The (100) surface of Er5Rh2Te2 (Cmce) was studied in r²SCAN+rVV10, where its work function equals 3.88 eV. Within HSE06, bismuth phosphide (BiP$_{9}$) (P2$_{1}$/c) is found to have a theoretical band gap E$_{g}$ of 2.48 eV. Zn$_{5}$Cs$_{12}$GeSe$_{12}$ (P1) was studied in HSE06, where its theoretical band gap E$_{g}$ equals 2.86 eV. niobium vanadium cobalt silicide (NbVCo$_{2}$Si$_{2}$) (P-4m2) was studied in r2SCAN, where its mass per unit volume equals 6.35 g/cm³, its energy relative to competing phases equals 61 meV per atom and its E$_{coh}$ per atom equals 5.54 eV per atom.